First-principles data

crystal & symmetry & functional & net spin moment [μ_B/atom] \\
\hline
1T-germanium disulfide & - & HSE06+D3 & 0.0 \\
Sc3Se4 & Pm-3m & r2SCAN+rVV10 & 0.0 \\
BaCu$_{2}$TiTe$_{4}$ & P3$_{1}$21 & DFT (r2SCAN) & 0.0 \\
LiSc3S4 & R-3m & r2SCAN+rVV10 & 0.0 \\